Q: What does transition-state theory on optB88-vdW//r2SCAN+rVV10 give for the reaction O-H* + InMe3 → O-InMe2* + CH4 (InMe3 = trimethylindium) at a full inhibitor layer of aniline (bound by aniline + OH* → C6H6N* + H2O; 4.2 per nm²) on amorphous HfO2 surface bearing 6.7 OH groups per nm² (supercell area 1.19 nm², p_gas = 10 Pa) (remark: not checked against measurements; one patch of a glass that a learned potential made; with estimated vibrations)?
A: The Arrhenius parameter Ea for the rate constant from the adsorbed state at 250 °C is 1.38 eV, the log10 of the forward rate constant from the adsorbed state (s⁻¹) at 250 °C is -4.1, the base-10 logarithm of the reverse rate coefficient in s⁻¹ at 250 °C is -6.4 and the decadic logarithm of the reaction probability per incident molecule at 250 °C is -14.4.

Q: What does transition-state theory on rev-vdW-DF2//r2SCAN+rVV10 give for the reaction O-H* + Cu(dmap)2 → O-Cu(dmap)* + Hdmap (Cu(dmap)2 = bis(1-dimethylamino-2-propoxo)copper) on methylated amorphous SiO2 (a model of SiOCH), with 2.8 Si-CH3 and 1.4 OH per nm² (1.45 nm² cell, gas at 10 Pa) (remark: this method missed its lab check on sticking probabilities; one patch of a glass that a learned potential made; the slab may have a lower form)?
A: The Arrhenius parameter Ea for the rate constant from the adsorbed state at 250 °C is 0.51 eV, the log10 of the forward rate constant from the adsorbed state (s⁻¹) at 250 °C is 7.8, the base-10 logarithm of the reverse rate coefficient in s⁻¹ at 250 °C is 11.8 and the decadic logarithm of the reaction probability per incident molecule at 250 °C is -0.4.